First-principles data

Formula & Symmetry & Case & Method & Remark & Result \\
\hline
wurtzite AlN & P63mc & Mg on Al's site next to Mg on Al's site, charge -1, spin 1/2, about Cs symmetry, nucleus: N with 4 Al at 1.88 to 1.90 Å, 2.94 Å from the atom with the most spin, mean of 2 alike & DFT-HSE06 & - & isotropic hyperfine parameter A$_{iso}$ of ¹⁴N 1.32 MHz; ¹⁴N anisotropic hyperfine constant b (A∥ = a + 2b) 1.58 MHz; ¹⁴N quadrupole coupling constant e²qQ/h 0.12 MHz; quadrupole asymmetry parameter 0.58; site spin magnetisation (Voronoi-cell integration) 0.026 electrons; s-projected spin magnetization within the atom's PAW sphere 0.001 electrons \\
BN & F-43m & Be on B's site next to interstitial H, charge -1, spin 1/2, about C3v symmetry, nucleus: N with 4 B at 1.56 to 1.58 Å, 3.09 Å from the atom with the most spin, mean of 3 alike & r²SCAN on HSE06 geometries & this charge is never the stable one; in a test radical the isotropic part was over 25% off the all-electron value & isotropic hyperfine parameter A$_{iso}$ of ¹⁴N 8.22 MHz; ¹⁴N anisotropic hyperfine constant b (A∥ = a + 2b) 0.21 MHz \\
rutile germanium dioxide & P4$_2$/mnm, no. 136 & N$_{O}$–N$_{O}$ center, charge -1, spin 1/2, about C1 symmetry, nucleus: N with 3 Ge at 1.82 to 1.83 Å, part of the defect, 2.7 Å from the atom with the most spin & PBEsol on HSE06 geometries & - & isotropic hyperfine parameter A$_{iso}$ of ¹⁴N 9.29 MHz; ¹⁴N anisotropic hyperfine constant b (A∥ = a + 2b) 10.1 MHz; ¹⁴N quadrupole coupling constant e²qQ/h -2.62 MHz; site spin magnetisation (Voronoi-cell integration) 0.204 electrons \\
gallium nitride (GaN) & - & Cd$_{Ga}$, charge 0, spin 1/2, about Cs symmetry, nucleus: N with 3 Ga at 1.94 to 1.95 Å and 1 Cd at 2.26 Å, with the most spin & DFT-HSE06 & - & isotropic hyperfine parameter A$_{iso}$ of ¹⁴N 20.7 MHz; ¹⁴N anisotropic hyperfine constant b (A∥ = a + 2b) 27.0 MHz; ¹⁴N quadrupole coupling constant e²qQ/h 3.74 MHz; quadrupole asymmetry parameter 0.03; site spin magnetisation (Voronoi-cell integration) 0.560 electrons; s-projected spin magnetization within the atom's PAW sphere 0.015 electrons \\